First-principles data

r²SCAN+D4 gives a (001) slab of anticotunnite Mg<sub>2</sub>Si (thickness t = 12.0 Å) a N(E) within ~0.2 eV of E<sub>F</sub> of 0.156 states/eV per atom.